{"formula": "Lu2ScAuO6", "sg": "No. 2", "xc": "SevenNet-0 (machine-learned potential)", "average volume per atom [Å³ per atom]": 12.6}
{"formula": "TiCo6Si5", "sg": "No. 65", "case": "at 6 gigapascals", "xc": "PBEsol", "N(E) within ~0.4 eV of E_F [states/eV per atom]": 0.746, "largest atomic spin magnetic moment [Bohr magnetons]": 0.000}